Simulation summary

Q: What does DFT-r2SCAN give for Sr3Ni3MoF24 (R3m, No. 160) (no spin)?
A: The density is 3.12 g/cm³ and the cohesive energy is 4.13 eV/atom.

Task: estimate the DFT-r2SCAN result for CaRe2O6 (Pmc21, No. 26).
Answer: density 7.82 g/cm³, energy above competing phases 29 meV/atom, cohesive energy 5.89 eV/atom and states at Fermi level 0.21 per eV per atom